Computed values

Calculations on the second intermediate in the aqueous cleavage of the Si-Si bond of Si(OSiH3)(SiH3)2-SiH3 (a cluster model of silicon under its native oxide) by water (3 further explicit waters, in pure water, associative path; at this point: with the bond broken and a new group on the center) with ωB97M-V/SMD//B3LYP-D4 yield an intrinsic atomic orbital partial charge on the central silicon atom of 1.01 e and a partial charge on the leaving silicon from intrinsic atomic orbital analysis of -0.22 e.
Calculations on 5-atom Sn cluster on the Ru(0001) surface (lowest-energy isomer identified, without surface reaction) with RPBE (remark: the same calculation in r2SCAN+rVV10 missed its lab check) yield an Eb/n relative to isolated adatoms (positive = attractive) of 0.12 eV, a reaction energy for cluster(N) → cluster(N−1) + isolated adatom, all adsorbed of 0.09 eV, a cluster binding energy per atom with respect to atoms in vacuum (> 0 if bound) of 3.99 eV and a splitting energy into 3-atom + 2-atom adsorbed clusters of 0.11 eV.
Calculations on a Ga atom (bonded to 5 O at 1.87 to 2.12 Å) in amorphous-phase Ga2O3 (quenched, defect-free, sample ID 2) with r2SCAN with semicore states (remark: such values missed their lab check; a learned potential made the glass) yield a gallium-71 quadrupolar coupling C_Q of -19.4 MHz.
With HSE06 on r2SCAN geometries, we obtain for an O atom (of a hydroxyl; neighbours Zn at 2.04 Å (which has 4 O), Zn at 2.06 Å (3 O), Zn at 2.10 Å (5 O); H at 0.970 Å; 0.97 Å from the defect) at interstitial H (charge -1; as a hydroxyl; nearest metals Zn at 2.5 Å, Zn at 2.5 Å, Zn at 2.6 Å, Zn at 2.6 Å and In at 2.7 Å) in amorphous In-Zn-O with In:Zn = 1:2 (remark: such values missed their lab check; a learned potential made the glass; it may ionize in a larger cell; metals trap two of the electrons, and in HSE06 such forms are almost never as stable as charge +1) an oxygen-17 quadrupolar coupling C_Q of -6.59 MHz and an EFG tensor asymmetry of 0.27.